[PET-MAD-S 1.6+D3(BJ) (machine-learned potential)] HfCu2S3 (P21/m), (100) facet, 18.1 Å thick film: γ_surf = 0.5 J/m^2
[DFT-PBEsol] CaSnO3 (Pnma), (100) surface, 8.5 Å film: γ_surf = 1.4 J/m^2
[r2SCAN+rVV10] FeCr4Nb5 (P4/mmm), (110) facet, 4.3 Å thick film (remark: doubtful: it includes the strain energy of another functional's geometry): γ_surf = 2.5 J/m^2
[optB88-vdW] HfZrAs2S2 (Imm2), (100) surface, 5.3 Å film (remark: doubtful: it includes the strain energy of another functional's geometry): γ_surf = 1.4 J/m^2
[DFT-HSE06] AgSnMnTe3 (P21/m), (001) surface, 9.3 Å film (remark: doubtful: it includes the strain energy of another functional's geometry): γ_surf = 0.0 J/m^2
[optPBE-vdW] GaB3N3P (P3m1), (11-20) facet, 7.2 Å thick film (remark: doubtful: it includes the strain energy of another functional's geometry): γ_surf = 0.0 J/m^2
[DFT-HSE06] Al2FeMn (Cmcm), (110) facet, 8.1 Å thick film (remark: doubtful: it includes the strain energy of another functional's geometry): γ_surf = 1.2 J/m^2
[DFT-r2SCAN] BaCuSn3 (I4mm), (100) surface, 7.3 Å film (remark: doubtful: it includes the strain energy of another functional's geometry): γ_surf = 0.5 J/m^2
[MACE-MPA-0 (machine-learned potential)] Sn2Al2La3 (Immm), (100) facet, 11.0 Å thick film: γ_surf = 0.8 J/m^2
[PET-OMAD-S (machine-learned potential)] In3AuTi4 (P4/mmm), (110) facet, 6.2 Å thick film: γ_surf = 1.4 J/m^2
[PET-MAD-S 1.6 (machine-learned potential)] Cu8Se (I4/mmm), (100) surface, 11.7 Å film: γ_surf = 1.1 J/m^2
[DFT-PBEsol] Zn3SeTe2 (P63mc), (10-10) facet, 3.6 Å thick film: γ_surf = 0.3 J/m^2